DFT results

Crystal & Symmetry & Case & Functional & Tensile surface stress averaged over directions [N/m] \\
\hline
Sr$_3$ZnRhO$_6$ & No. 167 & (11-20) surface, outermost layer 2 Sr, subsurface 2 O & DFT-r2SCAN & 1.0 \\
DyCu4Ag & F-43m, no. 216 & (100)-oriented surface, half a layer of Ag termination above 2 Cu & DFT-r2SCAN & 0.8 \\
ω-Ti & - & (0001) surface, outermost layer half a plane of Ti, subsurface 2 Ti & DFT-r2SCAN & 1.2 \\
Bi$_2$InS$_4$Cl & No. 12 & (10-1) surface, outermost layer S, subsurface S and Bi & r2SCAN+rVV10 & 0.6 \\
Ir$_3$Se$_8$ & No. 148 & (11-20) surface, outermost layer half a plane of IrSe$_2$, subsurface Se & DFT-r2SCAN & 0.6 \\
Ba2SmReO6 & Fm-3m & (110) surface, ending in 2 O over Ba2SmReO2 & DFT-r2SCAN & -0.1 \\
CaIn$_2$ & No. 194 & (10-12) surface, outermost layer In, subsurface In and 2 Ca & DFT-r2SCAN & 0.5 \\
fluorite-type AuGa$_2$ & - & (110) surface, outermost layer AuGa$_2$, subsurface AuGa$_2$ & DFT-r2SCAN & 1.9 \\